First-principles data

LiTiSi2O6 in C2/c by r2SCAN+U -> mean atoms-in-molecules (AIM) charge on Li 0.92 e, mean atoms-in-molecules (AIM) charge on Ti 2.11 e, mean atoms-in-molecules (AIM) charge on Si 3.34 e, mean atoms-in-molecules (AIM) charge on O -1.62 e
Sr<sub>2</sub>IBrF<sub>2</sub> in P4mm, no. 99 by r2SCAN+rVV10 -> mean atoms-in-molecules (AIM) charge on Sr 1.65 e, mean atoms-in-molecules (AIM) charge on I -0.76 e, mean atoms-in-molecules (AIM) charge on Br -0.80 e, mean atoms-in-molecules (AIM) charge on F -0.87 e
IrNpCu<sub>2</sub>O<sub>8</sub> in Cmmm, no. 65 by r2SCAN+U -> mean atoms-in-molecules (AIM) charge on Cu 1.32 e, mean atoms-in-molecules (AIM) charge on Np 2.81 e, mean atoms-in-molecules (AIM) charge on Ir 2.23 e, mean atoms-in-molecules (AIM) charge on O -0.96 e
Tl2SnO3 in Pnma by r²SCAN -> mean atoms-in-molecules (AIM) charge on Tl 0.67 e, mean atoms-in-molecules (AIM) charge on Sn 2.49 e, mean atoms-in-molecules (AIM) charge on O -1.28 e